First-principles data

We ran r²SCAN+U on Rb6V11O28 in Cm and found that its ρ<sub>calc</sub> is 3.59 g/cm3 and its energy above the convex hull of competing phases is 39 meV atom⁻¹.

When Cd<sub>2</sub>Hg<sub>5</sub>Se<sub>2</sub>I<sub>10</sub> in Amm2 is calculated with PBE, the ρ<sub>calc</sub> is 3.08 g/cm3, the energy above the convex hull of competing phases is 28 meV atom⁻¹ and the cohesive energy is 1.46 eV atom⁻¹.

When Rh<sub>4</sub>ZrY<sub>3</sub> in P4/mmm is calculated with r2SCAN, the G is 32.2 GPa and the tensile modulus is 89 GPa.

We ran r2SCAN on Mg2NCl in R-3m and found that its heat of formation is -1.27 eV atom⁻¹.